Simulation summary

ωB97M-V/SMD//B3LYP-D4 gives the gallium silicate model compound Si(OH)3-OGa(OH)2(H2O) undergoing Si–O cleavage by HF in aqueous medium (3 further explicit waters, etchant at 1 mol/L, associative path) (remark: this method missed its lab check; includes the metal's uptake of water; the metal may hold too few waters; forms with a further bridge, which can be much lower, were left out) a product complex (PC) electronic energy relative to infinitely separated reactants of -81.7 kJ mol⁻¹.
ωB97M-V/SMD//B3LYP-D4 gives water attack on cluster-modeled SiO2 (Si(OSiH3)(OH)2-OSiH3) with Si-O bond rupture in aqueous solution (2 further explicit waters, in pure water, associative path) (remark: this method missed its lab check) a product complex (PC) electronic energy relative to infinitely separated reactants of -29.6 kJ mol⁻¹.